## α-cristobalite SiO2 (101) with silanol number α_OH = 4.9 nm⁻² (single silanols), O atom (in C4H10AlO3; bonded to O and C; accepting an H bond from O) of the adsorbed product of the step O-AlEt2* + O3 → O-AlEt(CH2CH2-OOOH)* (earlier: AlEt3 monomer binds at O-H and loses Et as C2H6), coverage 0.61 per nm²
r2SCAN ΔSCF on r2SCAN+rVV10 geometries results
remark: not checked against measurements; the product may have lower forms
initial-state contribution to the O 1s core-level shift relative to O bonded to O in gas-phase O3: -1.15 eV

## beta-Ga2O3 (010) (clean surface), O atom (bonded to Mo, and to Ga of the surface) of intact adsorbed MoO2Cl2, coverage 0.73 per nm²
r2SCAN ΔSCF on r2SCAN+rVV10 geometries results
remark: not checked against measurements; the surface is metastable, as it has a lower form; at best metastable, as a reacted form is lower
initial-state contribution to the O 1s core-level shift relative to O bonded to Mo in gas-phase MoO2Cl2: -0.03 eV

## clean Pd(111) surface, O atom (bonded to Ru) of intact adsorbed RuO4, coverage 0.95 per nm²
r2SCAN ΔSCF on r2SCAN+rVV10 geometries results
remark: not checked against measurements
O 1s BE shift, initial-state part (adsorbate-free surface WF added, reference: O bonded to Ru in gas-phase RuO4): -1.46 eV

## ZrO2(-111) (monoclinic, clean surface), O atom (bonded to C, and to Zr of the surface; O-C 1.29 Å, O-surface Zr 2.16 Å) of intact adsorbed CoCp(CO)2, coverage 0.75 per nm²
r2SCAN ΔSCF on r2SCAN+rVV10 geometries results
remark: its lab check passed, but had no case like this
O 1s XPS shift due to initial-state effects, measured from the substrate's own peak: 0.26 eV

## Hf0.5Zr0.5O2/SiO2 on Si(001), O atom (bonded to 2 Si at 1.64 to 1.67 Å with an angle of 141°; 3.4 Å from the defect's centre; 1.0 Å into the amorphous SiO2 from the Si/SiO2 interface at the channel's upper face) at a Si dangling bond (backed by three Si) (charge 0; spin moment 1 μB; 0.6 Å into the Si from the Si/SiO2 interface at the channel's upper face) in a stack
PBEsol ΔSCF on HSE06 geometries results
remark: atoms' shifts narrowly missed their lab check; one small model of the interface
O 1s initial-state shift relative to the mean line in the amorphous SiO2 atop the channel, without the defect: 0.08 eV
screening contribution to the O 1s CLS vs. the mean line in defect-free amorphous SiO2 on the upper face of the channel: -0.82 eV

## cubic Sc2O3 (Ia-3), V_Sc-N_O complex, charge +2, on the Sc site with 6 O at 2.08 to 2.16 Å, atom: O with 1 N at 1.27 Å and 3 Sc at 2.33 to 2.53 Å, 1.3 Å from the defect
r2SCAN ΔSCF results
remark: such values missed their lab check
initial-state component of the oxygen 1s XPS chemical shift, referenced to the defect-free host: 4.18 eV

## clean (0001) surface of hexagonal La2O3, surface O atom (bonded to 3 La, and to Hf of the adsorbate; 0.2 Å above the adsorbate-free surface's top heavy atom) beside intact adsorbed Hf(NMe2)4, coverage 0.83 per nm²
r2SCAN ΔSCF on r2SCAN+rVV10 geometries results
remark: its lab check passed, but had no case like this; the substrate's O line converged slowly
O 1s XPS shift due to initial-state effects, measured from the substrate's own peak: 0.51 eV

## a-Al2O3 on a-InGaZn4O7, O atom (bonded to 3 Al at 1.73 to 1.82 Å; 3.3 Å from the defect's centre; 4.1 Å into the amorphous Al2O3 from the interface) at an O vacancy with 2 N in place of 2 O beside it (charge +5; spin moment 1 μB; 0.9 Å into the amorphous Al2O3 from the interface) in a stack
PBEsol ΔSCF on HSE06 geometries results
remark: atoms' shifts narrowly missed their lab check; one small model of the interface; includes a wider rearrangement of the stack; atoms move off their sites
O 1s binding energy shift due to initial-state effects, relative to the line averaged over the interior of the amorphous Al2O3 before the defect is introduced: 1.37 eV
screening contribution to the O 1s binding-energy shift with respect to the average inside the a-Al2O3 without the defect: 0.13 eV

## a-Hf0.5Zr0.5O2 on a-SiO2, O atom (bonded to 3 Zr at 2.06 to 2.13 Å; 3.1 Å from the defect's centre; 5.5 Å into the amorphous Hf0.5Zr0.5O2 from the interface) at interstitial H (charge -2; spin moment 1 μB; 4.5 Å into the amorphous Hf0.5Zr0.5O2 from the interface) in a stack
PBEsol ΔSCF on HSE06 geometries results
remark: atoms' shifts narrowly missed their lab check; one small model of the interface; includes a wider rearrangement of the stack
ΔE_B^initial(O 1s) vs. the same atom without the defect: -0.10 eV
final-state contribution to the O 1s core-level shift relative to the same atom without the defect: 0.01 eV

## pristine anatase TiO2(101), O atom (bonded to H and O; donating an H bond to O) of intact adsorbed H2O2, coverage 0.86 per nm²
r2SCAN ΔSCF on r2SCAN+rVV10 geometries results
O 1s XPS shift due to initial-state effects, measured from the substrate's own peak: 1.42 eV

## rutile GeO2 (P42/mnm), Os_Ge, charge +2, atom: O with 2 Ge at 1.90 to 1.97 Å and 1 Os at 1.92 Å, 1.9 Å from the defect
r2SCAN ΔSCF results
remark: such values missed their lab check
initial-state component of the oxygen 1s XPS chemical shift, referenced to the defect-free host: 1.66 eV

## HfO2(001) (monoclinic, clean surface), O atom (bonded to Ru, and to O and Hf of the surface) of intact adsorbed RuO4, coverage 0.95 per nm²
r2SCAN ΔSCF on r2SCAN+rVV10 geometries results
remark: not checked against measurements; the surface is metastable, as it has a lower form; a bond of the surface opens
initial-state contribution to the O 1s core-level shift relative to O bonded to Ru in gas-phase RuO4: 1.26 eV

## SiO2 on Si(111), O atom (bonded to 2 Si at 1.63 to 1.66 Å with an angle of 137°; 3.3 Å from the defect's centre; 0.8 Å into the amorphous SiO2 from the interface) at interstitial H (charge 0; spin moment 1 μB; 2.0 Å into the amorphous SiO2 from the interface) in a stack
PBEsol ΔSCF on HSE06 geometries results
remark: atoms' shifts narrowly missed their lab check; one small model of the interface; a bond of the stack has broken
ΔE_B^initial(O 1s) vs. the same atom without the defect: 0.03 eV
final-state contribution to the O 1s core-level shift relative to the same atom without the defect: -0.02 eV

## a-La2O3 on a-HfO2, O atom (bonded to 3 La at 2.26 to 2.56 Å; 2.4 Å from the defect's centre; 5.3 Å into the amorphous La2O3 from the interface) at an O vacancy (charge +1; spin moment 1 μB; 3.5 Å into the amorphous La2O3 from the interface) in a stack
PBEsol ΔSCF on HSE06 geometries results
remark: atoms' shifts narrowly missed their lab check; one small model of the interface
ΔE_B^initial(O 1s) vs. the same atom without the defect: 0.18 eV
final-state contribution to the O 1s core-level shift relative to the same atom without the defect: -0.12 eV

## clean Ir(111) surface, O atom (bonded to C and Ir; one of 3 alike) of intact adsorbed Ir(acac)3, coverage 0.63 per nm²
r2SCAN ΔSCF on r2SCAN+rVV10 geometries results
remark: not checked against measurements
initial-state part of the O 1s shift (relative to O bonded to C and Ir in gaseous Ir(acac)3, after adding the adsorbate-free surface's work function): 2.13 eV

## SiO2 on the polar faces of GaN, added O atom (bonded to 4 Ga at 1.98 to 2.22 Å; 1.4 Å into the GaN from the interface at the Ga face (0001) of GaN) at an N vacancy with added O (charge 0; spin moment 1 μB; 1.4 Å into the GaN from the interface at the Ga face (0001) of GaN) in a stack
PBEsol ΔSCF on HSE06 geometries results
remark: atoms' shifts narrowly missed their lab check; one small model of the interface; includes this model's interface dipole
O 1s binding energy shift due to initial-state effects, relative to the line averaged over the interior of the amorphous SiO2 before the defect is introduced: 1.89 eV
screening contribution to the O 1s binding-energy shift with respect to the average inside the a-SiO2 without the defect: -2.12 eV